Al4AsSb3 (R3m) (under +3% of biaxial strain in the (0001) plane ({111} on the underlying cubic axes)) was studied in PBE, where its theoretical widest gap in the density of states around EF equals 0.280 eV and its theoretical E_gap (HOMO-LUMO) equals 0.280 eV.
Within PBE, neutral lithium in an interstitial position in Sn2GeSiO8 (C2) (24-atom cell) is found to have a theoretical widest gap in the density of states around EF of 1.541 eV and a theoretical E_gap (HOMO-LUMO) of 0.000 eV.